{"formula": "the aqueous conversion of [Hf(C2H3O2)(OH)(H2O)4]²⁺ (pentagonal bipyramidal, singlet, ligand bound by 2 carboxyl O) to [Hf(C2H3O2)(OH)(H2O)5]²⁺ (dodecahedral, singlet, ligand bound by 2 carboxyl O)", "case": "balanced by liquid water; ligand, in any protonation state: acetate", "xc": "ωB97M-V/SMD//B3LYP-D4 with no outer waters", "remark": "not checked against measurements", "standard Gibbs energy change at 25 °C [kJ/mol]": 7.1}
{"formula": "dissociation step *SiCl(CH3)3 → *SiCl(CH3)2 + *CH3 on the (0001) facet of Co", "xc": "optB88-vdW//rev-vdW-DF2", "remark": "the same calculation in rev-vdW-DF2 missed its lab check; the path may rise further; only an estimate, as no saddle converged; further bonds break past the saddle", "activation barrier from the adsorbed reactant [eV]": 1.11, "energy of the transition state relative to the gas-phase reactant [eV]": 0.46}
{"formula": "w-GaN:B with B at 4.17% of cation sites", "case": "stress-free, one Ga46B2N48 SQS, homogeneous ferroelectric reversal along the path through the layered-hexagonal nonpolar reference", "xc": "r2SCAN", "remark": "not checked against measurements", "switching barrier [meV per formula unit]": 472.0, "energy of the reversed state relative to the start, with the dopants left in place [meV per formula unit]": 0.0}
{"formula": "amorphous MoO3 with 4.1 OH/nm² (model of the native oxide on Mo)", "case": "reaction HfCp(NMe2)3 → Hf(C5H5)(NMe2)2* + NMe2* (HfCp(NMe2)3 = (cyclopentadienyl)tris(dimethylamido)hafnium), lateral cell area: 1.46 nm²", "xc": "rev-vdW-DF2//r2SCAN+rVV10", "remark": "r2SCAN+rVV10 missed its lab check on barriers; a lower path may exist; an electron probably moves on adsorption; one patch of a glass that a learned potential made; the path was followed in a higher electronic state", "activation barrier (from the adsorbed state) [eV]": 0.56}
{"formula": "amorphous In-Ga-Zn oxide (In:Ga:Zn = 5:1:3)", "case": "O atom (bonded to 3 In and 1 Zn; 3.26 Å from the defect) at an O vacancy holding two H (charge +2; as one H on metal and a hydroxyl; the missing O was bonded to 3 In and 1 Zn; nearest metals In at 2.1 Å, In at 2.1 Å, In at 2.6 Å, Zn at 2.7 Å and In at 3.6 Å)", "xc": "r2SCAN", "remark": "not checked against measurements; a learned potential made the glass; includes a lasting rearrangement of the glass; without the cell's charged background, about 0.2 eV higher per unit of positive charge; with the core hole its sign may differ", "initial-state O 1s binding-energy shift (relative to its element's mean in the defect-free film) [eV]": 0.30, "initial-state O 1s binding-energy shift (relative to the same atom without the defect) [eV]": 0.05}
{"formula": "gallium nitride (GaN)", "xc": "HSE06", "distance from N to Ga (the 3 nearest Ga) [Å]": 1.94, "stretching force constant between N and Ga (the 3 nearest Ga) [eV/Å²]": 8.1, "distance from N to Ga (the 4th nearest Ga) [Å]": 1.95, "stretching force constant between N and Ga (the 4th nearest Ga) [eV/Å²]": 7.6}
{"formula": "gaseous RuCp(allyl)", "case": "name: (allyl)(cyclopentadienyl)ruthenium", "xc": "ωB97M-V without VV10//ωB97X-D3(BJ)", "dipole moment [D]": 0.29}
{"formula": "Sn adatom on a free-standing GaSe monolayer containing a single top-layer Se vacancy", "case": "deposited from above, final relaxed position, 63 atoms in the periodic sheet", "xc": "HSE06+rVV10 on r2SCAN+rVV10 geometries", "highest filled level relative to the vacuum (on the atom's side) [eV]": -5.75, "lowest empty level relative to the vacuum (on the atom's side) [eV]": -4.62}
{"formula": "monoclinic HfO2", "sg": "P21/c", "case": "interstitial Co, net spin 1 μB at charge 0 and 0 μB at charge -1", "xc": "HISS", "mass-weighted displacement ΔQ between the charge states (0/-1) [amu^½ Å]": 2.80, "largest displacement of an atom between the charge states (0/-1) [Å]": 0.20}
{"formula": "bare Ru(0001)", "case": "HfI4 adsorbed on a full inhibitor layer of butanal (bound by butanal → C4H7O* + ½ H2; 3.8 per nm²), 1.57 nm² cell, gas at 10 Pa", "xc": "transition-state theory on rev-vdW-DF2//r2SCAN+rVV10", "remark": "not checked against measurements; it binds more strongly between the inhibitors; with estimated vibrations", "log10 of the equilibrium fractional coverage by the intact molecule, ignoring reactions (250 °C)": -9.7}
{"formula": "a-In–Ga–Zn–O with cation ratio In:Ga:Zn = 3:1:1", "case": "In atom (neighbours O at 2.05, 2.08, 2.11, 2.19 and 2.33 Å; nearest metal In at 3.17 Å; 2.08 Å from the defect) at an O vacancy (charge +2; the missing O was bonded to 1 In and 2 Ga; nearest metals Ga at 2.0 Å, In at 2.1 Å, Ga at 2.3 Å, Zn at 2.7 Å and In at 3.4 Å)", "xc": "HSE06 ΔSCF on r2SCAN geometries", "remark": "not checked against measurements; a learned potential made the glass; without the cell's charged background, about 0.2 eV higher per unit of positive charge", "core-level In 3d binding-energy shift (relative to its element's mean in the defect-free film) [eV]": 0.40}
{"formula": "a-InGaZnO4", "case": "O atom (bonded to 2 In and 2 Ga at 1.88 to 2.38 Å), undefected host, quenched structure no. 6", "xc": "HSE06 on r2SCAN geometries", "remark": "such values missed their lab check; a learned potential made the glass", "quadrupole coupling C_Q of ¹⁷O [MHz]": -3.45}
{"formula": "loss of one Cl atom from adsorbed MoCl4 to the Mo(110) surface, leaving MoCl3* and Cl*, at an oxygen precoverage of 6.2 atoms per nm²", "case": "simulation cell of 1.12 nm² in the surface plane", "xc": "rev-vdW-DF2", "remark": "this method missed its lab check on clean surfaces' barriers; the layer rearranges into a higher form than its reference, and a lower one may exist; it may split as it lands", "activation barrier from the adsorbed reactant [eV]": 0.42}
{"formula": "gas-phase reaction Sn(iPr)(NMe2)3 → SnH(NMe2)3 + propene", "xc": "PBE0-D3(BJ)", "remark": "not checked against measurements", "reaction enthalpy at 298 K [kJ/mol]": 111.2, "reaction entropy at 298 K and 1 bar [J/(mol K)]": 179}
{"formula": "second transition state in the aqueous cleavage of the Si-As bond of Si(OH)3-AsH2 (a cluster model of arsenic-doped silicon) by OH⁻", "case": "3 further explicit waters, etchant at 1 mol/L, associative path; at this point: Si-As breaks", "xc": "ωB97M-V/SMD//B3LYP-D4", "Si-As Wiberg bond order (bond to the leaving group)": 0.44, "intrinsic atomic orbital charge on the central Si [e]": 1.76, "intrinsic atomic orbital charge on the leaving As [e]": -0.50}
{"formula": "the aqueous equilibrium [Ta(H3SiO4)(OH)4(H2O)] + H4SiO4 ⇌ [Ta(H3SiO4)2(OH)3(H2O)] + H2O", "case": "ligand, in any protonation state: silicate", "xc": "ωB97M-V/SMD//B3LYP-D4 with no outer waters", "remark": "not checked against measurements, and ωB97M-V/SMD's mean absolute error on binding constants is 8.1 log units", "log10 of the equilibrium constant at 25 °C": 2.2, "standard Gibbs energy of reaction at 25 °C [kJ/mol]": -12.5}
{"formula": "reactant complex of the gas-phase reaction CoCp(CO) + Si(OH)(CH3)(OSiH3)2 → CoH(OSi(CH3)(OSiH3)2)Cp(CO)", "case": "triplet; second reactant: a molecular model of a silanol beside a methyl; surface modeled: a low-k organosilicate", "xc": "ωB97M-V//ωB97X-D3(BJ)", "remark": "not checked against measurements", "enthalpy at 298 K relative to the separated reactants [kJ/mol]": -44.3}
{"formula": "P42/nmc tetragonal Hf0.25Zr0.75O2, Ca on 3.12% of cation sites, compensating O vacancies on 1.56% of O sites", "case": "relaxed lattice parameters and positions (zero stress), one Zr24Hf7CaO63 SQS, no configurational averaging", "xc": "r2SCAN+rVV10", "remark": "not checked against measurements", "shortest edge of the pseudocubic cell [Å]": 5.083, "middle edge of the pseudocubic cell [Å]": 5.084, "longest edge of the pseudocubic cell [Å]": 5.184}
{"formula": "CaHgPb", "sg": "P63/mmc", "case": "r2SCAN structure", "xc": "PBEsol + Boltzmann transport with a constant mean free path", "remark": "the same calculation in r2SCAN missed its lab check", "apparent carrier density from the size of the mean Hall coefficient at 295 K [×10²² cm⁻³]": 2.23, "Hall mobility at 295 K per nm of mean free path [cm²/(V s)]": 1.47}
{"formula": "amorphous Si3N4 with 4.3 NH2 and 4.3 NH per nm²", "case": "reaction N-H* + Mo(MeCp)(CO)2(NO) → N-Mo(CO)2(NO)* + MeCpH (Mo(MeCp)(CO)2(NO) = dicarbonyl(methylcyclopentadienyl)(nitrosyl)molybdenum), 1.16 nm² cell", "xc": "r2SCAN+rVV10", "remark": "this method missed its lab check on barriers; its edge-sharing tetrahedra may be unusually reactive; one patch of a glass that a learned potential made; the slab has a lower form", "activation barrier (from the adsorbed state) [eV]": 1.49, "transition-state energy (relative to the separated reactants) [eV]": 0.62}
{"formula": "the gas-phase reaction W(vtms)(CO)5 → W(CO)5 + SiMe3(vinyl)", "case": "vtms: vinyltrimethylsilane", "xc": "ωB97M(2)//PBE0-D3(BJ)", "remark": "this method missed its lab check", "bond dissociation enthalpy at 298 K [kJ/mol]": 161.5}
{"formula": "α-cristobalite SiO2(101) with mixed OSiMe3/OH termination (2.4 and 2.4 nm⁻², respectively)", "case": "etch step (*O)Si(CH3)3 + FNO(g) → (*O)SiF(CH3)2 + CH3(NO)(g) (FNO replacing CH3), lateral cell area of 1.63 nm²", "xc": "RPBE//r2SCAN+rVV10", "remark": "not checked against measurements; a structure isn't fully relaxed", "reaction energy (from the separated reactants to the adsorbed products, before desorption) [eV]": -1.58}
{"formula": "F⁻ coordination to aqueous [TiF2(H2O)4]²⁺ forming [TiF3(H2O)3]⁺ and releasing H2O", "xc": "PBE0-D3(BJ)/SMD//B3LYP-D4 with 12 explicit outer waters", "remark": "the same calculation in ωB97M-V/SMD missed its lab check; the method's mean absolute error on like measurements is 2.2 log units", "log10 of the binding constant at 25 °C": 6.6}
{"formula": "180° domain wall on the (10-10) plane in wurtzite AlP", "case": "zigzag IDB*", "xc": "r2SCAN+rVV10", "remark": "not checked against measurements; small changes of the gap are unreliable", "theoretical band gap (of a single domain, on the supercell's k-mesh) [eV]": 2.30, "theoretical band gap (with the walls, on the supercell's k-mesh) [eV]": 2.27, "valence band edge relative to a single domain's [eV]": 0.01, "conduction band edge relative to a single domain's [eV]": -0.01}
{"formula": "silicon (Si)", "case": "Al–vacancy pair, charge 0, spin 1/2, about C2h symmetry, nucleus: Al with 6 Si at 2.75 to 2.80 Å, part of the defect, 2.75 Å from the atom with the most spin", "xc": "HSE06", "remark": "sensitive to the k-mesh; the isotropic part lacks core polarization", "principal ²⁷Al hyperfine value (smallest in size) [MHz]": -79.4, "principal ²⁷Al hyperfine value (middle in size) [MHz]": -81.0, "principal ²⁷Al hyperfine value (largest in size) [MHz]": -83.7}
{"formula": "silicon carbide (SiC)", "sg": "P63mc, #186", "case": "(0001) I1 intrinsic stacking fault, spacing between periodic images d = 48 Å", "xc": "HSE06 on r2SCAN geometries", "remark": "a shift away from the gap comes only from the repetition", "theoretical band gap narrowing [eV]": -0.040, "valence band edge relative to the perfect crystal's [eV]": 0.011, "conduction band edge relative to the perfect crystal's [eV]": 0.050}
{"formula": "gas-phase ion-pair formation e⁻ + MoCl4(OiPr) → MoCl4⁻ + OiPr⁺ (rearranged) + e⁻", "xc": "r2SCAN-D4//ωB97X-D3(BJ)", "remark": "not checked against measurements", "thermochemical threshold energy at 0 K [eV]": 5.65}
{"formula": "O atom loss from gaseous MoOBr4 to form MoBr4", "xc": "CCSD(T)//ωB97X-D3(BJ)", "remark": "not checked against measurements; some of this molecule's thresholds have a large triples correction", "bond dissociation energy at 0 K [eV]": 4.72}
{"formula": "single gas-phase pair of neutral Sb and Hg atoms", "case": "lowest electronic state identified", "xc": "scalar-relativistic r2SCAN", "highest occupied orbital energy (2.6 Å apart) [eV]": -4.65, "highest occupied orbital energy (2.8 Å apart) [eV]": -4.85, "highest occupied orbital energy (3 Å apart) [eV]": -5.04}
{"formula": "clean W(110) surface", "case": "reaction [C5H7O2]* + Hf(OtBu)4 → OtBu* + [C5H7O2]Hf(OtBu)3* (Hf(OtBu)4 = tetrakis(tert-butoxo)hafnium) at a full inhibitor layer of acetylacetone (enol) (bound by Hacac → C5H7O2* + ½ H2; 2.7 per nm²), 1.48 nm² supercell, gas pressure 10 Pa", "xc": "transition-state theory on r2SCAN+rVV10", "remark": "not checked against measurements; from a constrained structure, not a true saddle; the final products' energy is unknown; with estimated vibrations", "log10 of the net rate per site in s⁻¹, ignoring competing reactions (150 °C)": -61.4, "log10 of the net rate per site in s⁻¹, ignoring competing reactions (250 °C)": -51.1, "log10 of the net rate per site in s⁻¹, ignoring competing reactions (350 °C)": -44.1}
{"formula": "cobalt disilicide (CoSi2)", "sg": "Fm-3m, #225", "case": "substrate-free layer, 0.75 nm thick, parallel to the (110) plane, 4 layers of atoms, upper face decorated with ordered oxygen adatoms at an areal density of 5 nm⁻²", "xc": "RPBE on rescaled r2SCAN geometries", "density of states at the Fermi level (per atom of the conductor) [states/(eV atom)]": 0.556}
{"formula": "O-bound (ethylcyclopentadienyl)ruthenium fragment from the reaction of (EtCp)2Ru with surface O-H (byproduct EtCpH) on amorphous Ta2O5 having 4.7 OH per nm²", "case": "reaction Ru(EtCp)* + H2 → RuH* + EtCpH, lateral cell area: 1.27 nm²", "xc": "rev-vdW-DF2//r2SCAN+rVV10", "remark": "not checked against measurements; a lower path may exist; one patch of a glass that a learned potential made; the saddle covers only part of the step; the slab has a lower form", "transition-state energy (relative to the separated reactants) [eV]": 0.90}